SevenNet-l3i5 (machine-learned potential) predicts that Cu$_\text{In}^{0}$ in ordered CuIn$_{0.5}$Al$_{0.5}$O$_2$ (P$\bar{3}$m1) (32 atoms per supercell, pure elements as reference) has an E$_f$ of 2.16 eV. WC gives Ti2CuAl (Pmmm) a density of states N(E) averaged over approximately E$_F$ ± 0.2 eV of 0.989 states/eV per atom and a Fermi-surface average of v$_F$ of 3.062 10⁵ m/s. GGA-PBEsol predicts that AlB$_2$N$_3$ (Cmc2$_1$) has a B–neighbour distance averaged over the 4 closest atoms of 1.587 Å. PET-MAD-S 1.6 (machine-learned potential) gives the (010) surface of beta-ZrSi (Cmcm) (d$_{slab}$ = 4.9 Å) a surface energy γ of 1.95 J/m². RPBE gives Na$_2$LaLuO$_4$ (I$\bar{4}$m2) a conduction-band effective mass of 0.41 m₀. rev-vdW-DF2 predicts that litharge (PbO) has a heat of formation of -1.24 eV atom⁻¹. Experiment gives it a formation enthalpy of -217.3 kJ/mol (litharge, 298 K). rev-vdW-DF2 predicts that an atomically thin sheet of tetragonal SnO (3-layer stack) has a cleavage energy E$_{cl}$ of 0.42 J/m². rev-vdW-DF2 gives an atomically thin sheet of CdCl2-type NiCl$_2$ (4-layer stack) a mean distance to the closest neighbouring atom of 2.384 Å, a geometric thickness (center to center of the outermost atoms) of 19.75 Å and a mean interlayer d-spacing of 5.707 Å. MACE-MPA-0+D3(BJ) (machine-learned potential) gives the (110) surface of AlSb (F-43m) (10.8 Å film) a surface energy γ of 0.75 J/m². GGA-PBE predicts that TaNbO$_5$ (P2/m) has a lattice constant a of 5.756 Å, a b-axis lattice constant of 3.601 Å, a c lattice constant of 12.06 Å, a mass density of 4.703 g/cm³, a mean distance to the closest neighbouring atom of 1.865 Å and a lattice angle β of the conventional cell of 90.03 °. r²SCAN predicts that a neutral Pt-on-Si antisite (next to 6 Ni, 2 Pd and 1 Pt) in PtPd2Ni3Si3 (Amm2) (36-atom cell, from the pure elements) (remark: doubtful: it includes the strain energy of another functional's geometry) has an E$_f$ of 4.08 eV. PBE+D3(BJ) gives an atomically thin sheet of ordered Mg$_{0.5}$Zn$_{0.5}$Cl$_2$ (C2/m) (1L) a valence band maximum below the vacuum level of 7.86 eV. r²SCAN predicts that In$_5$AlAs$_4$P$_2$ (Pmm2) has a lattice constant a of 4.210 Å, a b-axis lattice constant of 12.68 Å and a c lattice constant of 5.954 Å. GGA-PBEsol gives Si$_\text{Sb}$ (site 3 of 3) in Al$_6$PAs$_2$Sb$_3$ (P3m1) (1/12 substitution) (remark: doubtful: the moment doesn't fit the electron count, so bands are partly filled on this k-mesh) a total spin moment per cell of 0.528 μ_B and a largest on-site spin moment of 0.030 μ_B. GGA-PBE predicts that the (100) surface of HfSiSe (P4/nmm) (d$_{slab}$ = 3.6 Å) has a mean distance to the closest neighbouring atom of 2.517 Å, a slab thickness between the outermost nuclei of 3.018 Å and a separation of the closest pair of atoms of 2.454 Å. GGA-PBE predicts that V$_\text{N}^{0}$ (next to 2 Ge and 1 Si) in ordered Ge$_{2.5}$Si$_{0.5}$N$_4$ (I$\bar{4}$) (simulation box of 28 atoms) has a computed maximum bandgap in the neighbourhood of the Fermi energy of 0.740 eV and a computed electronic gap between occupied and empty levels of 0.000 eV.